Calculated properties

amorphous In-Ga oxide (In:Ga = 3:1), Ga atom (neighbours O at 1.80, 1.85 and 1.88 Å; H at 1.58 Å; nearest metal In at 2.99 Å; 1.58 Å from the defect) at an O vacancy holding one H (charge -1; as H on metal; the missing O was bonded to 1 In and 2 Ga; nearest metals Ga at 1.8 Å, In at 2.0 Å, Ga at 2.7 Å, Ga at 3.0 Å and Ga at 3.5 Å) | HSE06 ΔSCF on r2SCAN geometries (remark: not checked against measurements; a learned potential made the glass; it may ionize in a larger cell; metals trap two of the electrons, and in HSE06 such forms are almost never as stable as charge +1; without the cell's charged background, about 0.2 eV higher per unit of positive charge) | Ga 2p binding energy relative to the average for gallium in the defect-free film: -0.25 eV
hexagonal Pd2Si, r2SCAN structure | r2SCAN with spin–orbit coupling + Boltzmann transport with a constant mean free path (remark: the same calculation in r2SCAN missed its lab check; the mean Hall coefficient's sign depends on the scattering that is assumed) | weak-field ordinary Hall coefficient at 295 K with the magnetic field along the a axis: 5.89 ×10⁻¹⁰ m³/C | low-field ordinary Hall coeff. (295 K, B ∥ c, n-type negative): -5.28 ×10⁻¹⁰ m³/C | direction-averaged ordinary low-field Hall coefficient RH at 295 K (negative for electrons): 2.17 ×10⁻¹⁰ m³/C
tetragonal P42/nmc HfO2 with Ca substituting 3.12% of the cation sites and charge-compensating vacancies on 1.56% of the O sites, clamped to the polar phase's (111) plane at +3% biaxial strain, in its own lowest orientation, one quasi-random Hf31CaO63 cell | r2SCAN+rVV10 (remark: the tetragonal cell is distorted, and is tetragonal only on average) | volume per cation: 33.86 Å³ | in-plane film stress, averaged over the two in-plane directions (tensile > 0): 5.6 GPa
cubic IrAl [Pm-3m], free-standing [110] nanowire (d = 0.8 nm), 16 atoms per repeat, as Al8Ir8 | PBEsol + non-self-consistent spin-orbit coupling on rescaled r2SCAN geometries | density of states at the Fermi level: 0.337 states/(eV atom)